{"compound": "CdMgTe2", "space_group": "P-4m2", "system": "(001)-plane biaxial strain: +1.5%", "method": "PBEsol", "energy relative to the unstrained cell [meV/atom]": 1.610, "mean in-plane stress, positive in tension [GPa]": 0.532}